PET-OMat-S (machine-learned potential) gives LaCuC2 [Cmcm, No. 63] (remark: without LO-TO splitting) an ω_max(Γ) of 1331 1/cm.
HSE06 predicts that BaMgOPo [P63mc, No. 186] (biaxially strained by +2% in the (0001) plane) has a lattice constant a of 4.537 Å, a unit cell dimension c of 13.11 Å, a D_calc of 5.492 g/cm3, a mean nearest-neighbour (NN) spacing of 2.344 Å, a shortest bond length from O to its first coordination sphere of 1.888 Å and a d_max from O to its first coordination shell of 1.888 Å.